We ran r2SCAN with a full core hole on an O atom (neighbours Ga at 1.92 Å (which has 5 O), Zn at 1.97 Å (4 O), Zn at 2.06 Å (5 O), In at 2.18 Å (5 O)) in InGaZnO4 in the amorphous phase (non-defective cell, melt-quench realization 8, spectrum broadened by 1 eV, photon energies calibrated using the experimental ZnO peak) (remark: such values missed their lab check; a learned potential made the glass) and found that its leading-edge position of the O K-edge XAS at σ_abs = 0.25 Mb is 532.42 eV, its E_centroid (O K-edge XAS, 528–548 eV) is 538.81 eV, its position of the 1st of 3 absorption peaks at the O K edge is 534.5 eV, its energy of the 2nd of 3 maxima in the oxygen K-edge X-ray absorption spectrum is 538.9 eV and its O K-edge XANES peak position (peak 3 of 3) is 542.3 eV.

When one CO molecule on free-standing pristine graphene is calculated with RPBE-D3(0) on r2SCAN+rVV10 geometries (remark: r2SCAN+rVV10 missed its lab check on the few such cases measured), the physisorption energy (negative if bound) is -0.127 eV.